DFT results

Crystal & Symmetry & Case & lab value & Functional & Remark & Result \\
\hline
Ca$_6$CBi$_2$ & Fm$\bar{3}$m, no. 225 & temperature: 900, bands: hse06, carriers: electrons, doping: 19 & - & perturbation theory (r²SCAN) & - & ε$_∞$ (AMSET input) 13.4 \\
(010)-oriented MgBeS$_2$ surface & Pna2$_1$, no. 33 & - & - & r2SCAN meta-GGA & - & surface energy per unit area 0.56 J m⁻² \\
BeMoO4 & F-43m & - & - & HSE06 hybrid DFT & - & calculated band gap 5.64 eV \\
Sm$_2$Hg$_2$W$_3$O$_{12}$(SO$_4$) & P1, no. 1 & (001) slab, same facet, different termination & - & r²SCAN+rVV10 & - & surface energy per unit area 0.67 J m⁻² \\
MgMoO$_4$ & F$\bar{4}$3m, no. 216 & - & - & r2SCAN meta-GGA & - & optical dielectric constant calculated with r2SCAN 2.04 \\
TiSn$_5$O$_{12}$ & Pc, no. 7 & - & - & HSE06 hybrid DFT & - & calculated band gap 3.07 eV \\
Hg$_3$TaW$_2$S$_6$ & P$\bar{6}$2m, no. 189 & - & - & r²SCAN+rVV10 & - & density 9.25 g/cm³; energy relative to the most stable decomposition products 3 meV per atom; E$_{coh}$ 4.58 eV atom⁻¹; electronic DOS g(E$_F$) 0.28 per eV per atom \\
Heusler CuAuZn2 & Fm-3m & - & - & G₀W₀@r²SCAN & - & excited-electron lifetime at 2 eV from one-shot GW 26.8 fs; G0W0 electron inelastic scattering length at 2 eV 31.9 nm; G0W0 electron inelastic scattering length at 5 eV 5.9 nm; G0W0 hole lifetime at 2 eV 16.4 fs; hot-hole inelastic mean free path λ$_h$ at 2 eV from one-shot GW 11.7 nm \\
LiC6 & P6/mmm & spin-orbit: if heavy & resistivity 10 μΩ cm (along a, 298 K, conductivity, stage 1 intercalated graphite) & phonons alone in r²SCAN, at 300 K & - & phonon-limited electrical resistivity at room temperature 3.26 μΩ-cm; electron MFP at room temperature (r²SCAN, incl. SOC correction if any) 40.3 nm \\
CuHg$_2$GaTe$_4$ & I$\bar{4}$2m, no. 121 & - & - & HSE06 hybrid DFT & - & calculated smallest direct band-gap energy E$_g$,dir 0.59 eV; calculated band gap including spin-orbit coupling 0.31 eV; density 6.93 g/cm³; energy relative to the most stable decomposition products 14 meV per atom \\
MgNiO$_3$ & R$\bar{3}$, no. 148 & - & - & r²SCAN+rVV10 & - & net magnetization 0.00 Bohr magnetons per atom \\
Hf$_3$Ti & P$\bar{6}$m2, no. 187 & - & - & r2SCAN meta-GGA & - & atomic volume 21.0 Å³ per atom \\
PmPt$_2$B$_2$C & I4/mmm, no. 139 & - & - & r2SCAN meta-GGA & - & bulk modulus K 212 GPa \\
DyOSi₃ & P2₁/m & - & - & r²SCAN+rVV10 & - & lattice contribution to the thermal conductivity at room temperature, maximized over direction (Boltzmann equation, r2SCAN functional) 18.92 W/m-K \\
ScSeS & P-1 & - & - & phonons at Γ and the response to a field (r²SCAN) & - & ε$_s$ (AMSET input) 19.4; effective polar optical phonon energy ħω_po 35 meV \\
(11$\bar{2}$0)-oriented Mn$_2$Co$_4$AlSi surface & R$\bar{3}$m, no. 166 & - & - & r2SCAN meta-GGA & - & vacuum work function 4.81 eV \\
(103)-oriented TiTaB$_2$ surface & Pmmm, no. 47 & - & - & r2SCAN meta-GGA & - & vacuum work function 4.61 eV \\
(103)-oriented HfNb$_2$Cu surface & P4/nmm, no. 129 & - & - & r2SCAN meta-GGA & - & vacuum work function 4.51 eV \\
Sn$_2$Ge$_3$PI & Fdd2, no. 43 & temperature: 300 & - & HSE06 hybrid DFT & k-mesh untested & largest eigenvalue of the κ$_l$ tensor at room temperature (HSE06 + BTE) 1.42 W/m-K; HSE06-BTE average κ$_{lat}$ at room temperature with no isotope scattering 1.15 W/m-K; 300 K lattice thermal conductivity (LTC) along a from the Peierls–Boltzmann equation using HSE06 1.42 W/m-K; lattice thermal conductivity κ$_b$ at room temperature from HSE06 BTE calculations 1.19 W/m-K; κ$_L$,c (300 K, BTE, HSE06) 0.78 W/m-K \\
KAu & P6$_3$/mmc, no. 194 & - & - & HSE06 hybrid DFT & - & calculated band gap 0.00 eV \\
LiHoMgWN$_4$ & Pna2$_1$, no. 33 & - & - & r2SCAN meta-GGA & - & electronic part of the relative permittivity (ε$_{el}$) 5.19; lowest optical phonon frequency at Γ 48 cm-1; highest zone-centre vibrational frequency including the LO shift 904 cm-1; average frequency of the IR-active modes 295 cm-1 \\
Y2O2S & P63/mmc & - & - & HSE06 hybrid DFT & - & calculated smallest direct band-gap energy E$_g$,dir 4.13 eV \\
MoO$_3$ & I23, no. 197 & wavelength: 193 & MoO3 (Pnma): electronic permittivity 5.31 & HSE06 with independent particles & - & optical absorption coefficient at 193 nm (HSE06 bands) 107.02 per μm; electronic dielectric constant ε$_∞$ (HSE06, IPA) 5.25; V$_d$ (HSE06 bands) 14.7 \\
Ti$_3$TaO$_8$ & P$\bar{4}$m2, no. 115 & - & - & r²SCAN, from the optical spectrum & - & ħω_p (Drude) 1.98 eV \\
YBi$_7$Au$_4$O$_{18}$ & P1, no. 1 & - & - & r2SCAN meta-GGA & - & bulk modulus K 62 GPa \\
Al3SiCN3 & P3m1 & (11-20) surface & - & r2SCAN meta-GGA & - & surface energy per unit area 2.58 J m⁻² \\
Rb$_6$Si$_8$O$_{19}$ & C2, no. 5 & - & - & r2SCAN meta-GGA & - & calculated band gap 4.56 eV \\
cubic perovskite RbTaO$_3$ & - & - & - & r2SCAN meta-GGA & - & bulk modulus K 205 GPa \\
Sr$_2$AuSi$_3$ & Fmmm, no. 69 & - & - & r2SCAN meta-GGA & - & ΔE$_f$ -0.69 eV atom⁻¹ \\
NaBaBi & P-62m & - & - & r²SCAN+rVV10 & - & net magnetization 0.00 Bohr magnetons per atom \\
NaZnSnBi & P2$_1$2$_1$2$_1$, no. 19 & - & - & r2SCAN meta-GGA & without spin-orbit coupling & calculated band gap 0.21 eV \\
Be$_3$H$_2$F$_4$ & C2, no. 5 & - & - & r²SCAN+rVV10 & - & atomic volume 9.5 Å³ per atom \\